First-principles data

Compound & Symmetry & Method & Remark & Energy of mixing from ScO2 and ScS2 in the C2/m structure [meV/atom] \\
\hline
Sc4S3O5 & Cm & hybrid DFT (HSE06) & doubtful: it includes the strain energy of another functional's geometry & 9.467 \\